Li2Ga2SeTe3 (C2) / AM05 / hole mass (harmonic mean over directions) 0.361 m_e
InGaNb₂O₈ (P2) / LAK (remark: doubtful) / hole mass (harmonic mean over directions) 2.523 m_e
CdZn₂HgS₃Se (P1) / DFT-PBEsol / hole mass (harmonic mean over directions) 0.252 m_e / energy of mixing from CdZn3S3Se and CdHg3S3Se in the Cm structure 10.44 meV/atom
LaSnSbO₆ (P312) / vdW-DF3-opt2 (remark: doubtful) / hole mass (harmonic mean over directions) 2.868 m_e
Na₃LuCl₆ (R-3) / DFT-PBEsol / hole mass (harmonic mean over directions) 1.109 m_e / shear modulus (Hill average) 9.94 GPa / Young's modulus (Hill average) 26.02 GPa / elastic constant C11 32.50 GPa / elastic constant C12 15.32 GPa
CsRb2TaS2Se2 (Fmm2) / DFT (r2SCAN) / hole mass (harmonic mean over directions) 1.609 m_e / shear modulus (Hill average) 7.35 GPa / Young's modulus (Hill average) 19.12 GPa / energy of mixing from Rb3TaS2Se2 and Cs3TaS2Se2 in the Fmm2 structure -6.871 meV/atom / Poisson's ratio (Hill average) 0.301 / longitudinal speed of sound in a polycrystal 2.527 km/s
Ca₂MoO₅ (C2) / DFT (LDA) (remark: doubtful) / hole mass (harmonic mean over directions) 2.309 m_e
MgBe₃Ge₄P₈ (C2) / mBJ / hole mass (harmonic mean over directions) 0.390 m_e / median energy of the optical transitions 5.232 eV
BaSr₄Ta₄O₁₅ (P3m1) / DFT (r2SCAN) / hole mass (harmonic mean over directions) 1.530 m_e
PtTeSe₄ (P-1), nanosheet, 3-layer stack / rVV10 (remark: doubtful: the gap is so narrow that the bands may be inverted) / hole mass (harmonic mean over directions) 0.431 m_e
Al₄PAsSb₂ (Amm2) / hybrid DFT (HSE06) / hole mass (harmonic mean over directions) 0.238 m_e
YLuGe₂O₇ (C2) / mBEEF / hole mass (harmonic mean over directions) 2.265 m_e / energy of mixing from Lu2Ge2O7 and Y2Ge2O7 in the C2/m structure -3.585 meV/atom
ordered Cs₁.₅Na₁.₅As (R-3m) / r2SCAN-L (remark: doubtful) / hole mass (harmonic mean over directions) 1.886 m_e
HfTiSnS₆ (Cm), nanosheet, 2-layer stack / TASK / hole mass (harmonic mean over directions) 0.497 m_e
SrGeSe₃ (C2/m) / DFT-PBEsol / hole mass (harmonic mean over directions) 0.662 m_e / shear modulus (Hill average) 15.03 GPa / Young's modulus (Hill average) 38.99 GPa / Poisson's ratio (Hill average) 0.297 / longitudinal speed of sound in a polycrystal 3.268 km/s
Mo₄S₅Se₂Te (Pm), nanosheet, 3-layer stack / DFT (LDA) / hole mass (harmonic mean over directions) 1.637 m_e
MgCd₃Sn₂O₈ (Pm) / DFT (r2SCAN) (remark: doubtful) / hole mass (harmonic mean over directions) 2.641 m_e
LuScO₃ (P6₃/mmc) / TM / hole mass (harmonic mean over directions) 0.902 m_e
Al8P5As3 (Pm) / DFT-PBEsol / hole mass (harmonic mean over directions) 0.315 m_e
BSi₂P (I-42d) / DFT (r2SCAN) / hole mass (harmonic mean over directions) 0.285 m_e / shear modulus (Hill average) 106.7 GPa / Young's modulus (Hill average) 249.7 GPa / elastic constant C11 236.6 GPa / elastic constant C12 71.76 GPa / elastic constant C13 71.12 GPa
Al₃Ga₂NP₄ (Imm2) / DFT-PBEsol / hole mass (harmonic mean over directions) 0.404 m_e / energy of mixing from Ga5NP4 and Al5NP4 in the Imm2 structure 22.37 meV/atom
kermesite (Sb₂OS₂) / BLYP+D3 / hole mass (harmonic mean over directions) 1.027 m_e
Ga₄AlPSb₄ (Imm2) / r2SCAN+SOC (remark: doubtful: the gap is so narrow that the bands may be inverted) / hole mass (harmonic mean over directions) 0.070 m_e
SiGe3C4 (Amm2) / DFT-PBEsol / hole mass (harmonic mean over directions) 1.158 m_e / shear modulus (Hill average) 127.5 GPa / Young's modulus (Hill average) 309.4 GPa / energy of mixing from SiC and GeC in the P42/mnm structure 8.540 meV/atom / Poisson's ratio (Hill average) 0.214 / Vickers hardness (empirical estimate) 19.25 GPa